{"formula": "the reaction Mo(NH3)F4* → Mo(NH2)F4* + H* on Mo/N-terminated β-Mo2N(001)", "xc": "rev-vdW-DF2", "d_TS(N-H), breaking bond [Å]": 1.34, "transition-state imaginary-mode wavenumber with immobile slab atoms, sign dropped [cm^-1]": 1162, "net atomic Bader charges summed over the adsorbate in the transition state [e]": -1.21, "ΔE_ZPE‡ for the forward reaction [eV]": -0.16}
{"formula": "reaction N2H4* + O* → NH2NH* + OH* on Mo(110) precovered with 10.7 O per nm²", "case": "supercell area of 1.12 nm²", "xc": "rev-vdW-DF2", "remark": "the layer has a lower arrangement that the search missed; the layer rearranges into a higher form than its reference, and a lower one may exist", "d_TS(N-H), breaking bond [Å]": 1.58, "H–O distance in the transition state, forming bond [Å]": 1.09, "transition-state imaginary-mode wavenumber with immobile slab atoms, sign dropped [cm^-1]": 375, "net atomic Bader charges summed over the adsorbate in the transition state [e]": -0.87, "ΔE_ZPE‡ for the forward reaction [eV]": -0.13}
{"formula": "the reaction NH* + O* → OH* + N* on Si-terminated PtSi(011) (axes b < a < c)", "xc": "rev-vdW-DF2", "remark": "the barrier may be too low, as DFT didn't follow the whole path", "d_TS(N-H), breaking bond [Å]": 1.39, "H–O distance in the transition state, forming bond [Å]": 1.18, "transition-state imaginary-mode wavenumber with immobile slab atoms, sign dropped [cm^-1]": 1098, "net atomic Bader charges summed over the adsorbate in the transition state [e]": -2.25, "ΔE_ZPE‡ for the forward reaction [eV]": -0.13}
{"formula": "the reaction NH* → H* + N* on Sc/Si-terminated ScSi(010) (axes c < a < b)", "xc": "rev-vdW-DF2", "d_TS(N-H), breaking bond [Å]": 1.50, "transition-state imaginary-mode wavenumber with immobile slab atoms, sign dropped [cm^-1]": 1425, "net atomic Bader charges summed over the adsorbate in the transition state [e]": -1.97, "ΔE_ZPE‡ for the forward reaction [eV]": -0.19}
{"formula": "surface reaction NH3(ads) + O(ads) → NH2(ads) + OH(ads) on the Si-terminated (011) surface of MnP-type RhSi (lattice parameters b < a < c)", "xc": "rev-vdW-DF2", "d_TS(N-H), breaking bond [Å]": 1.17, "H–O distance in the transition state, forming bond [Å]": 1.43, "transition-state imaginary-mode wavenumber with immobile slab atoms, sign dropped [cm^-1]": 103, "net atomic Bader charges summed over the adsorbate in the transition state [e]": -1.44}
{"formula": "decomposition of chemisorbed or physisorbed CHNH to surface-bound HCN and H on Al/Rh-terminated RhAl(110)", "xc": "rev-vdW-DF2", "remark": "further bonds break past the saddle", "d_TS(N-H), breaking bond [Å]": 1.63, "transition-state imaginary-mode wavenumber with immobile slab atoms, sign dropped [cm^-1]": 455, "net atomic Bader charges summed over the adsorbate in the transition state [e]": -0.51, "ΔE_ZPE‡ for the forward reaction [eV]": -0.26}
{"formula": "H transfer from adsorbed N2H4 to adsorbed acac, giving Hacac* + NH2NH*, on Ir(111)", "case": "Hacac: acetylacetone (enol), acac: acetylacetonate", "xc": "rev-vdW-DF2", "d_TS(N-H), breaking bond [Å]": 1.27, "O–H distance in the transition state, forming bond [Å]": 1.28, "transition-state imaginary-mode wavenumber with immobile slab atoms, sign dropped [cm^-1]": 1075, "net atomic Bader charges summed over the adsorbate in the transition state [e]": -0.51, "ΔE_ZPE‡ for the forward reaction [eV]": -0.13}
{"formula": "NH2* → NH* + H* on the Si-terminated NbSi2(10-12) surface", "xc": "rev-vdW-DF2", "remark": "the surface itself rearranges", "d_TS(N-H), breaking bond [Å]": 1.46, "transition-state imaginary-mode wavenumber with immobile slab atoms, sign dropped [cm^-1]": 1326, "net atomic Bader charges summed over the adsorbate in the transition state [e]": -1.11, "ΔE_ZPE‡ for the forward reaction [eV]": -0.20}
{"formula": "CHCHNH* → CHCHN* + H* on the Si-terminated NiSi2(111) surface", "xc": "rev-vdW-DF2", "d_TS(N-H), breaking bond [Å]": 1.46, "transition-state imaginary-mode wavenumber with immobile slab atoms, sign dropped [cm^-1]": 1306, "net atomic Bader charges summed over the adsorbate in the transition state [e]": -1.75, "ΔE_ZPE‡ for the forward reaction [eV]": -0.19}
{"formula": "decomposition of chemisorbed or physisorbed CH3C(N)NH to surface-bound CH3C(N)N and H on Al/Co-terminated CoAl(110)", "xc": "rev-vdW-DF2", "d_TS(N-H), breaking bond [Å]": 1.39, "transition-state imaginary-mode wavenumber with immobile slab atoms, sign dropped [cm^-1]": 1027, "net atomic Bader charges summed over the adsorbate in the transition state [e]": -1.95, "ΔE_ZPE‡ for the forward reaction [eV]": -0.19}
{"formula": "surface reaction NH3(ads) + O(ads) → NH2(ads) + OH(ads) on Rh(211)", "xc": "rev-vdW-DF2", "d_TS(N-H), breaking bond [Å]": 2.42, "H–O distance in the transition state, forming bond [Å]": 0.99, "transition-state imaginary-mode wavenumber with immobile slab atoms, sign dropped [cm^-1]": 188, "net atomic Bader charges summed over the adsorbate in the transition state [e]": -0.70, "ΔE_ZPE‡ for the forward reaction [eV]": -0.08}
{"formula": "the reaction NH2* → NH* + H* on Al/Ir-terminated IrAl(110)", "xc": "rev-vdW-DF2", "d_TS(N-H), breaking bond [Å]": 1.33, "transition-state imaginary-mode wavenumber with immobile slab atoms, sign dropped [cm^-1]": 1377, "net atomic Bader charges summed over the adsorbate in the transition state [e]": -0.97, "ΔE_ZPE‡ for the forward reaction [eV]": -0.22}
{"formula": "hydrogen transfer from adsorbed Ta(NH3)I5 to the N-terminated ε-TaN(10-11) surface to form adsorbed Ta(NH2)I5", "xc": "rev-vdW-DF2", "remark": "further bonds break past the saddle", "d_TS(N-H), breaking bond [Å]": 1.33, "transition-state imaginary-mode wavenumber with immobile slab atoms, sign dropped [cm^-1]": 1188, "net atomic Bader charges summed over the adsorbate in the transition state [e]": -0.74, "ΔE_ZPE‡ for the forward reaction [eV]": -0.16}
{"formula": "the reaction N2H4* + O* → NH2NH* + OH* on Ru(10-15)", "xc": "rev-vdW-DF2", "remark": "the barrier may be too low, as DFT didn't follow the whole path", "d_TS(N-H), breaking bond [Å]": 1.41, "H–O distance in the transition state, forming bond [Å]": 1.15, "transition-state imaginary-mode wavenumber with immobile slab atoms, sign dropped [cm^-1]": 676, "net atomic Bader charges summed over the adsorbate in the transition state [e]": -0.76, "ΔE_ZPE‡ for the forward reaction [eV]": -0.14}
{"formula": "NH2 + O → NH + OH reaction with all species adsorbed on Co/Si-terminated CoSi(100)", "xc": "rev-vdW-DF2", "d_TS(N-H), breaking bond [Å]": 1.44, "H–O distance in the transition state, forming bond [Å]": 1.15, "transition-state imaginary-mode wavenumber with immobile slab atoms, sign dropped [cm^-1]": 1079, "net atomic Bader charges summed over the adsorbate in the transition state [e]": -1.92, "ΔE_ZPE‡ for the forward reaction [eV]": -0.16}
{"formula": "CHNH(ads) → HCN(ads) + H(ads) on the Ni(111) surface", "xc": "rev-vdW-DF2", "d_TS(N-H), breaking bond [Å]": 1.27, "transition-state imaginary-mode wavenumber with immobile slab atoms, sign dropped [cm^-1]": 1138, "net atomic Bader charges summed over the adsorbate in the transition state [e]": -0.63, "ΔE_ZPE‡ for the forward reaction [eV]": -0.23}
{"formula": "decomposition of chemisorbed or physisorbed CH3C(CH3)NH to surface-bound CH3C(CH3)N and H on N/Ti-terminated TiN(100)", "xc": "rev-vdW-DF2", "d_TS(N-H), breaking bond [Å]": 1.46, "transition-state imaginary-mode wavenumber with immobile slab atoms, sign dropped [cm^-1]": 872, "net atomic Bader charges summed over the adsorbate in the transition state [e]": -0.15, "ΔE_ZPE‡ for the forward reaction [eV]": -0.19}
{"formula": "elementary step NH2* → NH* + H* over the silicon-terminated (021) facet of C49-phase TiSi2 (axis convention a < c < b)", "xc": "rev-vdW-DF2", "d_TS(N-H), breaking bond [Å]": 1.37, "transition-state imaginary-mode wavenumber with immobile slab atoms, sign dropped [cm^-1]": 1238, "net atomic Bader charges summed over the adsorbate in the transition state [e]": -1.11, "ΔE_ZPE‡ for the forward reaction [eV]": -0.18}
{"formula": "NH3 + I → NH2 + HI reaction with all species adsorbed on Al/Ni-terminated NiAl(110)", "xc": "rev-vdW-DF2", "d_TS(N-H), breaking bond [Å]": 1.88, "H–I distance in the transition state, forming bond [Å]": 1.70, "transition-state imaginary-mode wavenumber with immobile slab atoms, sign dropped [cm^-1]": 132, "net atomic Bader charges summed over the adsorbate in the transition state [e]": -0.65, "ΔE_ZPE‡ for the forward reaction [eV]": -0.17}
{"formula": "Langmuir–Hinshelwood reaction between NH3* and I* giving NH2* and HI* on Si-terminated TiSi(210) (axis convention b < c < a)", "xc": "rev-vdW-DF2", "d_TS(N-H), breaking bond [Å]": 2.99, "H–I distance in the transition state, forming bond [Å]": 1.65, "transition-state imaginary-mode wavenumber with immobile slab atoms, sign dropped [cm^-1]": 120, "net atomic Bader charges summed over the adsorbate in the transition state [e]": -0.49, "ΔE_ZPE‡ for the forward reaction [eV]": -0.21}
{"formula": "the reaction CNH* → CN* + H* on Al-terminated γ-TiAl(110)", "xc": "rev-vdW-DF2", "d_TS(N-H), breaking bond [Å]": 1.43, "transition-state imaginary-mode wavenumber with immobile slab atoms, sign dropped [cm^-1]": 1244, "net atomic Bader charges summed over the adsorbate in the transition state [e]": -2.33, "ΔE_ZPE‡ for the forward reaction [eV]": -0.18}
{"formula": "surface reaction CHNH2_ads → CHNH_ads + H_ads on tetragonal MoSi2(110) terminated by both Mo and Si atoms", "xc": "rev-vdW-DF2", "d_TS(N-H), breaking bond [Å]": 1.41, "transition-state imaginary-mode wavenumber with immobile slab atoms, sign dropped [cm^-1]": 1231, "net atomic Bader charges summed over the adsorbate in the transition state [e]": -1.50, "ΔE_ZPE‡ for the forward reaction [eV]": -0.19}
{"formula": "the reaction Hf(N(CH3)2)(NH2)* → Hf(N(CH3)2)(NH)* + H* on Hf/N-terminated HfN(100)", "xc": "rev-vdW-DF2", "remark": "the program warned about an electronic state; the barrier may be too low, as DFT didn't follow the whole path", "d_TS(N-H), breaking bond [Å]": 1.43, "transition-state imaginary-mode wavenumber with immobile slab atoms, sign dropped [cm^-1]": 1320, "net atomic Bader charges summed over the adsorbate in the transition state [e]": -0.43, "ΔE_ZPE‡ for the forward reaction [eV]": -0.15}
{"formula": "the reaction NH3* + F* → NH2* + HF* on Al-terminated RuAl(100)", "xc": "rev-vdW-DF2", "d_TS(N-H), breaking bond [Å]": 1.74, "H–F distance in the transition state, forming bond [Å]": 0.97, "transition-state imaginary-mode wavenumber with immobile slab atoms, sign dropped [cm^-1]": 108, "net atomic Bader charges summed over the adsorbate in the transition state [e]": -0.92, "ΔE_ZPE‡ for the forward reaction [eV]": -0.07}